First-principles data

When Ru2Si (Pnma) (averaged over orientations, single crystal with fully diffuse surfaces) is calculated with r2SCAN + SOC + a Boltzmann size-effect model (remark: not checked against measurements; its bulk resistivity comes from a calculation that missed its lab check), the electrical resistivity at T = 295 K for a square cross-section interconnect line with 5 nm width is 77.7 micro-ohm cm, the electrical resistivity at T = 295 K for a square cross-section interconnect line with 10 nm width is 62.4 micro-ohm cm, the electrical resistivity at T = 295 K for a square cross-section interconnect line with 20 nm width is 55.0 micro-ohm cm and the electrical resistivity at T = 295 K for a square cross-section interconnect line with 50 nm width is 50.8 micro-ohm cm.